We ran PET-OMat-S (machine-learned potential) on FeCo2Pd (space group P4/mmm) (remark: without LO-TO splitting) and found that its top zone-centre optical mode is 246 cm^-1.
We ran GFN1-xTB (tight binding) on ordered GaP0.75Sb0.25 (space group Amm2) and found that its volume per atom is 23.9 Å³/atom.
When GdFe4Al intermetallic (space group P6/mmm) is calculated with PBE+U, the net spin moment is 0.04 μB per atom.
When lead cadmium tin sulfide (Pb3CdSnS5) (space group I4mm) is calculated with LDA, the calculated band gap E_g is 0.00 eV.
When Al3As2Sb (space group I-4m2) is calculated with PBE+D4, the volume per atom is 24.8 Å³/atom.
When a 2D slab of zinc chloride (ZnCl2) is calculated with PBE, the ionisation energy is 7.87 eV.
We ran PBEsol+D3(BJ) on rhombohedral Bi2Se3 (space group R-3m) (+1.6% (0001) biaxial strain) and found that its E(ε) − E(0) is 3.525 meV/atom and its average in-plane normal stress (+ tensile, − compressive) is 1.334 GPa.
We ran PBEsol on ordered CdS0.75Te0.25 (space group P3m1) and found that its softest optical mode frequency at q = 0 (negative if unstable) is 23.30 cm^-1.